When (111) cleavage with C replacing Si atoms at the fracture plane in Si (Fd-3m) (C coverage 1.95 atoms nm⁻² or 1 per 4 primitive 1×1 cells, no net cell charge, cleavage through a 2.36 Å interlayer gap) is calculated with PBEsol on rescaled r2SCAN geometries (remark: not checked against measurements; may be of another magnetic state), the change in the work of rigid separation from the pure host value, per carbon atom is 0.19 eV, the critical stress σ<sub>c</sub> for rigid cleavage, estimated at the r²SCAN peak-stress opening is 22.9 GPa and the relative change in peak traction compared with the pure crystal, estimated at the r2SCAN peak opening is 7.0 %.